formula & case & method & remark & quadrupole coupling C_Q of ⁷¹Ga [MHz] & field-gradient asymmetry η \\
\hline
amorphous phase of InGaZnO4 (270 K/ps quench) & Ga atom (bonded to 4 O; 3.80 Å from the defect) at an O vacancy holding two H (charge +2; as one H on metal and a hydroxyl; the missing O was bonded to 2 In, 1 Ga and 1 Zn; nearest metals Ga at 1.7 Å, Zn at 2.2 Å, In at 2.3 Å, In at 2.3 Å and In at 3.7 Å) & r²SCAN & such values missed their lab check; a learned potential made the glass & -12.7 & 0.89 \\